First-principles data

AlN, nearest-neighbor Hf_{Al}–V_{N} pair, charge -2, atom: Hf with 4 N at 2.13 to 2.94 Å and 3 Al at 2.70 to 2.76 Å, part of the defect
functional: HSE06 ΔSCF on r2SCAN geometries
remark: such values missed their lab check, which had only other elements; the frozen core may make Hf's shifts 10 to 20% too large
Hf 4f XPS chemical shift vs. Hf on the Al site (q = +1): -3.75 eV